{"compound": "4H-carborundum", "system": "As(Si)–Si(C), 4H polytype, charge 0, spin 1/2, on the hexagonal site of C and the quasi-cubic site of Si, about Cs symmetry, nucleus: C with 3 Si at 1.87 to 1.88 Å and 1 As at 1.97 Å, 1.97 Å from the atom with the most spin, mean of 2 alike", "method": "r2SCAN on HSE06 geometries", "remark": "this charge is never the stable one", "Voronoi atomic spin population ρ [electrons]": 0.115}
{"compound": "dinickel silicide (Ni₂Si)", "space_group": "No. 62", "system": "Ag(Si) defect, rich limits from the elemental reference phases or the onset of spontaneous vacancy formation, neglecting secondary compound phases", "method": "r²SCAN", "remark": "not checked against measurements", "dissolution energy of Ag from bulk Ag (Ni-rich) [eV]": 0.98, "dissolution energy of Ag from bulk Ag (Si-rich) [eV]": 2.56}
{"compound": "gaseous CHF2OCH3", "system": "name: difluoromethyl methyl ether", "method": "binary-encounter-Bethe (BEB) theory on G0W0 levels//ωB97X-D3(BJ)", "remark": "not checked against measurements", "total ionization cross section at an incident electron energy of 200 eV [Å²]": 7.64, "total ionization cross section at an incident electron energy of 500 eV [Å²]": 4.88, "total ionization cross section at an incident electron energy of 1000 eV [Å²]": 3.06}
{"compound": "reaction Cu(cyclo[CH2CH2CHCHCH2CHCHCH])* → Cu* + cyclo[CH2CH2CHCHCH2CHCHCH]* on Al/Cu-terminated η2-CuAl(001) (axes b < c < a)", "method": "RPBE//rev-vdW-DF2", "remark": "the saddle has no imaginary mode on a rigid slab", "transition-state energy relative to the adsorbed reactant [eV]": 0.44}
{"compound": "Ga3AlP4", "space_group": "P-43m", "system": "Zr on Ga's site, an ordered alloy", "method": "DD-RSH-CAM", "remark": "less sure for a partly filled d or f shell; this method missed its lab check", "charge-state transition level (1+/0) referenced to the VBM [eV]": 1.51, "charge-state transition level (1+/0) under the CBM [eV]": 0.87}
{"compound": "amorphous Ga-Zn oxide (Ga:Zn = 1:2)", "system": "O atom (bonded to 1 Ga and 3 Zn; to 1 Ga and 2 Zn without the defect; 3.41 Å from the defect) at interstitial H (charge -1; as H on metal; nearest metals Zn at 1.6 Å, Zn at 1.6 Å, Ga at 3.0 Å, Zn at 3.5 Å and Zn at 3.6 Å)", "method": "r²SCAN", "remark": "such values missed their lab check; a learned potential made the glass; usually not the lowest form at this charge; includes a lasting rearrangement of the glass", "C_Q(¹⁷O) [MHz]": 5.37, "asymmetry parameter η of the electric field gradient tensor": 0.65}
{"compound": "one Sc atom on free-standing pristine monolayer 1T-HfSe2", "system": "at the transition state for passing through", "method": "r2SCAN+rVV10", "remark": "the spin state depends on the k-mesh", "Hirshfeld moment on Sc [μ_B]": 0.39, "N↑ − N↓ [μ_B]": 3}
{"compound": "ligand substitution in water (C₄H₄O₆²⁻ + [Mn(H₂O)₆]³⁺ ⇌ [Mn(C₄H₄O₆)(H₂O)₄]⁺ + 2 H₂O)", "system": "ligand, in any protonation state: L-tartrate", "method": "ωB97M-V/SMD//B3LYP-D4 with 12 explicit outer waters", "remark": "this method missed its lab check; the method's mean absolute error on like measurements is 2.5 log units", "log K for binding at 25 °C": 10.3, "standard-state reaction Gibbs free energy (25 °C) [kJ/mol]": -58.7}
{"compound": "W", "space_group": "Im-3m", "system": "randomly placed Cl atoms on W sites, 6.0 per 100 lattice sites", "method": "r2SCAN on PBEsol geometries", "remark": "many defects may have changed form on relaxing", "estimated relative weight of W states in the Fermi-level PDOS [%]": 98, "estimated relative weight of Cl states in the Fermi-level PDOS [%]": 2}
{"compound": "isolated W(ads) on biaxially strained Cu(100) (ε = −3%, compressive)", "method": "transition-state theory on r2SCAN+rVV10", "remark": "not checked against measurements; the adatom is metastable, as it's lower once it enters or rearranges the surface; functionals disagree on its spin", "rate constant k_hop(25 °C) per path, easiest direction [s⁻¹]": 150, "rate constant k_hop(100 °C) per path, easiest direction [s⁻¹]": 17000, "rate constant k_hop(250 °C) per path, easiest direction [s⁻¹]": 3.7e+06, "rate constant k_hop(400 °C) per path, easiest direction [s⁻¹]": 7.2e+07}
{"compound": "bare Rh(111)", "system": "surface Rh atom (bonded to H and 9 Rh; level with the adsorbate-free surface's top heavy atom; one of 2 alike) beside reacted SiH2 (split into SiH (on Rh) and H (on Rh)), coverage 1.01 per nm²", "method": "r2SCAN ΔSCF on r2SCAN+rVV10 geometries", "remark": "its lab check passed, but had no case like this; other products may be lower", "Rh 3d5/2 BE (vs. EF, one-point calibration to experiment) [eV]": 306.81, "Rh 3d5/2 chemical shift referenced to the substrate's own Rh 3d5/2 line [eV]": -0.41, "initial-state contribution to the Rh 3d5/2 core-level shift relative to the substrate peak [eV]": -0.46, "final-state relaxation term in BE(Rh 3d5/2) − BE(substrate Rh 3d5/2) [eV]": 0.05}
{"compound": "non-crystalline In–Ga–Zn oxide with [In]:[Ga]:[Zn] = 2:1:2", "system": "O atom (bonded to 1 In, 2 Ga and 1 Zn; 3.78 Å from the defect) at an O vacancy (charge +2; the missing O was bonded to 2 In, 1 Ga and 1 Zn; nearest metals Ga at 2.1 Å, Zn at 2.4 Å, In at 2.4 Å, In at 2.7 Å and Ga at 3.0 Å)", "method": "HSE06 on r2SCAN geometries", "remark": "such values missed their lab check; a learned potential made the glass; includes a lasting rearrangement of the glass", "C_Q(¹⁷O) [MHz]": -3.39}
{"compound": "diamond cubic Si", "space_group": "Fd-3m", "system": "In on Si's site next to Te on Si's site, in its lowest form at each charge", "method": "HSE", "formation energy change ΔE_form at the VBM for defect charge +1 and a -1.5% hydrostatic change in cell volume [meV]": 222, "formation energy change ΔE_form at the VBM for defect charge +1 and a +1.5% hydrostatic change in cell volume [meV]": -217, "change in defect formation energy at -2% biaxial strain in the (001) plane, most favorable orientation, charge state +1, Fermi level at the VBM [meV]": 459, "change in defect formation energy at +2% biaxial strain in the (001) plane, most favorable orientation, charge state +1, Fermi level at the VBM [meV]": -206, "formation energy at -1% strain under [110] uniaxial stress relative to the unstrained crystal, charge state +1, energetically most favourable orientation, Fermi level at the valence band maximum [meV]": 152, "formation energy at +1% strain under [110] uniaxial stress relative to the unstrained crystal, charge state +1, energetically most favourable orientation, Fermi level at the valence band maximum [meV]": -55}
{"compound": "GB diffusion of Al in the Σ5 (210)[001] symmetric tilt GB of fcc Ir", "method": "r²SCAN", "remark": "this method missed its lab check", "solute segregation energy from the preferred site in bulk iridium (negative for binding) [eV]": -0.41}
{"compound": "clean MgO(100) surface", "system": "ligand transfer O* + POCl3 → O-POCl2* + Cl*, which hands Cl to a top Mg atom (originally bonded to 5 O), 1.41 nm^2 surface supercell", "method": "HSE06-D3(BJ)//r2SCAN+rVV10", "remark": "not checked against measurements", "ΔE from the separated reactants to the product [eV]": -2.10}
{"compound": "reaction in water in which HF and H₃O⁺ jointly split the Ti–N bond of a TiF₃-NH₂ cluster mimicking an oxidized titanium nitride surface", "system": "3 additional explicit water molecules, 1 M preassociated etchant, incoming ligand binds to the metal first", "method": "PBE0-D3(BJ)/SMD//B3LYP-D4", "remark": "this method missed its lab check; includes the metal's uptake of water; the metal may hold too few waters", "Gibbs energy of activation for TS1 measured from the separated reactants (Ti-F formation and H transfer, 25 °C) [kJ/mol]": -42.2}